Task: estimate the DFT-r2SCAN result for ZrRuTe (F-43m) (remark: without LO-TO splitting).
Answer: highest-frequency Γ mode without LO–TO splitting 211 1/cm

Q: What does WC give for LaAuOS (Cmme)?
A: The hole effective mass (harmonic mean over directions) is 0.285 m0.

Q: What does DFT-HSE06 give for Sn2GeSiO8 (Imm2)?
A: The calculated Eg^dir is 3.569 eV and the hole effective mass (harmonic mean over directions) is 1.379 m0.

Q: What does PET-OMAD-S+D3(BJ) (machine-learned potential) give for AlSCl (P3m1) ([1-100] axis strained uniaxially by +1%)?
A: The softest optical mode frequency at q = 0 (negative if unstable) is 63.76 1/cm.